First-principles data

Q: What does r²SCAN give for manganese antimonide (MnSb3) [Im-3]?
A: The atomic volume is 28 Å³ per atom.